| Formula | Case | Method | Remark | Result |
|---|---|---|---|---|
| single Ge vacancy in the near-interface region of SiO₂ on (001)-oriented Ge | 3.4 Å into Ge from interface 1, 4-fold Ge-coordinated site | HSE06 | one site in one model; one charge is only metastable; a nearby site is lower; a lower state of another sort isn't counted; not converged with the cell's size; this method missed its lab check | thermodynamic transition level ε(0/-1) relative to the valence band maximum of amorphous SiO₂ 3.33 eV; EC − Et (0/-1, a-SiO₂) 4.15 eV |
| N_O in the vicinity of the SiO₂/Si₃N₄ heterointerface | within a-SiO₂, 1.4 Å beyond interface 2, first shell of 2 Si | HSE06 | one site in one model; this method missed its lab check | thermodynamic transition level ε(0/-1) relative to the valence band maximum of amorphous SiO₂ 3.57 eV; EC − Et (0/-1, a-SiO₂) 3.90 eV |
| O vacancy near the amorphous SiO₂/β-Ga₂O₃(-201) interface | distance to interface 2 = 0.4 Å, in a-SiO₂, nearest neighbors 2 × Ga, 1 × Si | HSE06 | one site in one model; this method missed its lab check | thermodynamic transition level ε(+1/0) relative to the valence band maximum of amorphous SiO₂ 4.01 eV; EC − Et (+1/0, a-SiO₂) 3.46 eV |
| a Si vacancy near the interface of SiO2 on Si0.75Ge0.25(001) strained to Si | 3.5 Å into the Si0.75Ge0.25 from interface 1, at a site bonded to 1 Ge + 3 Si | HSE06 | one site in one model; a nearby site is lower; a lower state of another sort isn't counted; includes a wider rearrangement of the stack; not converged with the cell's size; this method missed its lab check | thermodynamic transition level ε(-1/-2) relative to the valence band maximum of amorphous SiO₂ 4.48 eV; EC − Et (-1/-2, a-SiO₂) 2.99 eV |